According to ωB97X-D3(BJ), the gas-phase silylation NbI5 + SiHCl3 → Nb(SiCl3)I4 + HI has a r(Nb–I) of the reacting bond in the first reactant of 2.60 Å, a BO_Mayer(Nb–I) of the reacting bond in reactant 1 of 1.27, a Hirshfeld charge of Nb in the first reactant of 0.46 e, a d(H–Si) of the reacting bond in the second reactant of 1.47 Å and a H–Si Mayer bond order in the second reactant (reacting bond) of 0.94.